Simulation summary

With PET-MAD-S 1.6 (machine-learned potential), we obtain for Pd₅ZnBi (P4/mmm) a lowest optical phonon at the zone centre (negative if imaginary) of 81.37 cm⁻¹.

Calculations on WAg (Pm3̄m) (external pressure of 9 GPa) with MACE-MPA-0 (machine-learned potential) yield a volume of 16.0 Å³/atom.